Calculated properties

Formula & System & Theory & Remark & Result \\
\hline
OH-terminated amorphous Al$_2$O$_3$ (7.2 OH nm⁻²) & reaction [C2H5O]* + MoF6 → F* + [C2H5O]MoF5 at a full inhibitor layer of ethanol (bound by EtOH + OH* → C2H5O* + H2O; 5.4 per nm²), 1.11 nm² cell & r2SCAN+rVV10 & not checked against measurements; a higher saddle may lie on the way; from a constrained structure, not a true saddle; one patch of a glass that a learned potential made; the slab has a lower form & transition-state energy (relative to the separated reactants) -0.51 eV; activation barrier (from the adsorbed state) 0.25 eV \\
gas-phase dissociative ionization e⁻ + MgCl(SMe) → MgCl + SMe⁺ + 2 e⁻ & - & CCSD(T)//ωB97X-D3(BJ) & not checked against measurements & thermochemical threshold energy at 0 K 12.42 eV \\
Fd-3m germanium host with phosphorus impurities at 3.12% occupancy of the Ge site (1.4×10²¹ cm⁻³) & periodic array of neutral dopants, at the undoped r2SCAN lattice, no spin-orbit coupling, conduction band edge taken at L & HSE06 on r2SCAN geometries & this method missed its lab check; the sampled k-points may miss some valleys & rise of the absorption edge (undoped host with as many electrons in jellium) 0.553 eV; optical effective mass (undoped host with as many electrons in jellium) 0.201 m_e; unscreened plasma energy (undoped host with as many electrons in jellium) 3.07 eV \\
gas-phase reaction BF$_3$(OH$_2$)⁻ (weakly bound complex) → BF$_3$⁻ + H$_2$O & - & ωB97M-V//ωB97X-D3(BJ) & not checked against measurements & dissociation energy at 0 K 0.97 eV \\